Simulation summary

[DFT (r2SCAN)] Mg4Ta2O9 (P321) (remark: doubtful: it includes the strain energy of another functional's geometry): relative energy taking the P-3c1 atomic ordering with 50% unlike-species pairs as zero = 138.6 meV per atom